{"formula": "monoclinic O2Zr", "sg": "#14", "case": "Nb–F complex (NbZr–FO), charge +1, spin 1/2, on the O site with 3 Zr at a mean 2.09 Å, about C1 symmetry, nucleus: F with 2 Zr at 2.15 to 2.28 Å and 1 Nb at 2.23 Å, part of the defect, 2.23 Å from the atom with the most spin", "xc": "HSE", "remark": "in a test radical the isotropic part was over 25% off the all-electron value", "principal ¹⁹F hyperfine value (smallest in size) [MHz]": -15.5, "principal ¹⁹F hyperfine value (middle in size) [MHz]": -18.8, "principal ¹⁹F hyperfine value (largest in size) [MHz]": 49.7, "core-polarization part of the isotropic ¹⁹F hyperfine coupling [MHz]": -10.1}